Computed values

DFT-PBEsol gives BaCaO6ScTa (#216) a hole mass (harmonic mean over directions) of 1.280 m_e and a highest zone-centre vibration of the computed cell of 856.3 cm⁻¹.

DFT-PBEsol predicts that Al2As6Ga5InP2 (#42) has a hole mass (harmonic mean over directions) of 0.134 m_e and an energy of mixing from In3AlPAs3 and Ga3AlPAs3 in the Pmm2 structure of 7.129 meV/atom.

r2SCAN+D3(BJ) predicts that Bi5SbSe2Te7 (#8) has a hole mass (harmonic mean over directions) of 0.184 m_e.

mBEEF predicts that Ga2GeMgN4 (#121) has a hole mass (harmonic mean over directions) of 0.557 m_e.

DFT (LDA) predicts that BrClP2Sr4 (#10) has a hole mass (harmonic mean over directions) of 0.660 m_e, a shear modulus (Hill average) of 23.73 GPa, a Young's modulus (Hill average) of 59.21 GPa, a Poisson's ratio (Hill average) of 0.247, a longitudinal speed of sound in a polycrystal of 4.306 km/s and a transverse speed of sound in a polycrystal of 2.494 km/s.

DFT-PBEsol gives AlInN4Sc2 (#123) a hole mass (harmonic mean over directions) of 0.290 m_e, a shear modulus (Hill average) of 139.2 GPa, a Young's modulus (Hill average) of 339.2 GPa, an elastic constant C11 of 418.2 GPa and an elastic constant C12 of 74.41 GPa.

DFT-r2SCAN gives Cu2HfSSe2 (#12) a hole mass (harmonic mean over directions) of 0.770 m_e.

TASK predicts that SSeW (#6) has a hole mass (harmonic mean over directions) of 0.714 m_e.

DFT-r2SCAN gives Ag3CuS8Si2Zn2 (#5) a hole mass (harmonic mean over directions) of 1.005 m_e and an energy of mixing from Cu2ZnSiS4 and Ag2ZnSiS4 in the I-4 structure of 5.276 meV/atom.

BEEF-vdW gives Ba2AuN (R3m) a hole mass (harmonic mean over directions) of 1.222 m_e.

DFT-PBEsol gives Al8As12GaIn3 (#8) a hole mass (harmonic mean over directions) of 0.187 m_e and an energy of mixing from InAl2As3 and GaAl2As3 in the Imm2 structure of 1.744 meV/atom.

N12 predicts that BeHg3S4 (#121) has a hole mass (harmonic mean over directions) of 0.240 m_e.

MS2 predicts that ordered MgS0.6Te0.4 (#71) has a hole mass (harmonic mean over directions) of 0.398 m_e.

DFT-PBEsol predicts that Hf2Mg3N6Ti (#12) has a hole mass (harmonic mean over directions) of 0.434 m_e, a shear modulus (Hill average) of 145.6 GPa, a Young's modulus (Hill average) of 350.4 GPa, a Poisson's ratio (Hill average) of 0.203 and a longitudinal speed of sound in a polycrystal of 7.322 km/s.

optB88-vdW predicts that ordered HfS1.5Se0.5 (#6) has a hole mass (harmonic mean over directions) of 0.336 m_e.

DFT-r2SCAN gives F3Sn (#225) (remark: doubtful) a hole mass (harmonic mean over directions) of 1.235 m_e.